First-principles data

Calculations on RaMgPH (P3m1, no. 156) with HSE06 yield an atomic volume of 23 Å3/atom.

With PET-OMAD-S (machine-learned potential), we obtain for ordered Zr₀.₅Hf₁.₅AlC (P3m1, no. 156) an elastic constant C44 of 90.23 GPa, a Hill-averaged Poisson ratio of 0.213, a polycrystalline P-wave velocity of 5.219 km s⁻¹, a transverse elastic wave velocity in the polycrystal of 3.151 km s⁻¹ and a Debye temperature from elastic constants of 408.0 K.

Calculations on Hg3NCl3 (Pm) with PBEsol (remark: doubtful: two programs disagree under PBEsol) yield an ε∞ (isotropic average) of 5.857 and a n_avg (long-wavelength limit, mean over directions) of 2.420.

Calculations on SiB (R3m, no. 160) (on the lattice of AlB) with LDA yield a theoretical E_gap of 0.0 eV.